First-principles data

PdTiMoS6 (space group Cm), sheet, 1 layer | optB88-vdW | computed bandgap energy: 0.00 eV
Cs2TiBrICl4 (space group I4mm) | optB88-vdW | formation enthalpy: -2.05 eV/atom